DFT results

Q: What does HSEsol give for the (110) facet of FeCoPt (I4mm, No. 107) (film thickness 9.5 Å)?
A: The calculated band gap is 0.00 eV.